Simulation summary

r²SCAN run on monoclinic Ca8Cu2Al (space group C2/m, monoclinic) finished: principal EFG component Vzz at the Cu site = -0.92 ×10²¹ V/m², copper electric field gradient (EFG) asymmetry parameter = 0.28, Cu quadrupolar coupling magnitude = 4.92 MHz, highest NQR transition frequency for Cu = 2.49 MHz, principal EFG component Vzz at the Al site = 0.28 ×10²¹ V/m², aluminum electric field gradient (EFG) asymmetry parameter = 0.06
r²SCAN run on Au2CuGe (space group P4/mmm) finished: principal EFG component Vzz at the Cu site = 1.97 ×10²¹ V/m², copper electric field gradient (EFG) asymmetry parameter = 0.00, Cu quadrupolar coupling magnitude = 10.5 MHz, highest NQR transition frequency for Cu = 5.23 MHz, principal EFG component Vzz at the Ge site = -4.78 ×10²¹ V/m², germanium electric field gradient (EFG) asymmetry parameter = 0.00
r²SCAN run on tetragonal CeIr2Si (space group I41/amd, tetragonal) finished: principal EFG component Vzz at the Si site = -2.03 ×10²¹ V/m², silicon electric field gradient (EFG) asymmetry parameter = 0.11
r²SCAN run on HfTiCSb (space group P-3m1) finished: principal EFG component Vzz at the Hf site = 7.72 ×10²¹ V/m², hafnium electric field gradient (EFG) asymmetry parameter = 0.00, Hf quadrupolar coupling magnitude = 629 MHz, highest NQR transition frequency for Hf = 135 MHz, principal EFG component Vzz at the Ti site = 1.40 ×10²¹ V/m², titanium electric field gradient (EFG) asymmetry parameter = 0.00